gaseous Ir(CO)(CNMe)⁻, singlet, anion of: carbonyl(methyl isocyanide)iridium | ωB97X-D3(BJ) | length of the shortest bond between central Ir and ligand C: 1.815 Å | largest Ir–C separation between centre and ligand: 1.831 Å | bond angle ∠(C–Ir–C): 125 deg
gaseous IrCp(OH2)⁻, quartet, in loosely held pieces, anion of: aqua(cyclopentadienyl)iridium | ωB97X-D3(BJ) | smallest Ir–C separation: 2.256 Å | Ir-O internuclear distance: 3.458 Å
gaseous IrCp(CO)(py)⁻, doublet, anion of: carbonyl(cyclopentadienyl)(pyridine)iridium | ωB97X-D3(BJ) | length of the shortest bond between central Ir and ligand C: 1.802 Å | largest Ir–C separation between centre and ligand: 2.337 Å | Ir-N internuclear distance: 2.061 Å | θ(C-Ir-Cp): 143 deg | C-Ir-N bond angle: 91 deg | cyclopentadienyl–iridium–nitrogen angle: 126 deg
gaseous IrCp(thf)⁺, doublet, cation of: (cyclopentadienyl)(tetrahydrofuran)iridium | ωB97X-D3(BJ) | length of the shortest bond between central Ir and ligand C: 2.105 Å | largest Ir–C separation between centre and ligand: 2.256 Å | Ir-O internuclear distance: 2.042 Å | cyclopentadienyl–iridium–oxygen angle: 152 deg
gaseous Ir(allyl)(CO)3 | PBE0-D3(BJ) | minimum Ir-C distance from the central atom to a ligand: 1.900 Å | longest Ir-C bond length, centre to ligand: 2.202 Å | partial charge on the central Ir from IAO population analysis: 0.83 e | q$_{Bader}$(Ir), central atom: 0.59 e
gaseous Ir(EtCp)(cod), cod: 1,5-cyclooctadiene | PBE0-D3(BJ) | minimum Ir-C distance from the central atom to a ligand: 2.094 Å | longest Ir-C bond length, centre to ligand: 2.285 Å | partial charge on the central Ir from IAO population analysis: 0.82 e | q$_{Bader}$(Ir), central atom: 0.56 e
gaseous IrCp(C2H4)2⁺, doublet, cation of: (cyclopentadienyl)bis(ethylene)iridium | ωB97X-D3(BJ) | length of the shortest bond between central Ir and ligand C: 2.170 Å | largest Ir–C separation between centre and ligand: 2.241 Å | C2H4-Ir-C2H4 angle: 94 degrees | smallest C2H4-Ir-Cp angle: 129 degrees | largest C2H4-Ir-Cp angle: 132 degrees
gaseous Ir(MeCp)(CO)2, name: dicarbonyl(methylcyclopentadienyl)iridium | ωB97X-D3(BJ) | length of the shortest bond between central Ir and ligand C: 1.857 Å | largest Ir–C separation between centre and ligand: 2.285 Å | bond angle ∠(C–Ir–C): 89 deg | smallest C-Ir-MeCp angle: 135 degrees | largest C-Ir-MeCp angle: 136 degrees
gaseous IrCp(PF3)⁺, doublet, cation of: (cyclopentadienyl)(trifluorophosphine)iridium | ωB97X-D3(BJ) | length of the shortest bond between central Ir and ligand C: 2.127 Å | largest Ir–C separation between centre and ligand: 2.254 Å | Ir-P internuclear distance: 2.211 Å | cyclopentadienyl–iridium–phosphorus angle: 131 deg